Calculations on Ti3GeN (Cmcm) with r2SCAN yield a reflectance at 450 nm of 45 %, a reflectance at 550 nm of 47 %, a reflectance at 633 nm of 52 % and a reflectance at 650 nm of 53 %.
With r2SCAN, we obtain for MnRh2As (Immm) a reflectance at 450 nm of 51 %, a reflectance at 550 nm of 50 %, a reflectance at 633 nm of 51 % and a reflectance at 650 nm of 50 %.
With r2SCAN, we obtain for PtMo2 (C2/m, monoclinic) a reflectance at 450 nm of 61 %, a reflectance at 550 nm of 63 %, a reflectance at 633 nm of 65 % and a reflectance at 650 nm of 65 %.
With r2SCAN, we obtain for Al7Ir4La3 (C2/m, monoclinic) a reflectance at 450 nm of 51 %, a reflectance at 550 nm of 57 %, a reflectance at 633 nm of 58 % and a reflectance at 650 nm of 58 %.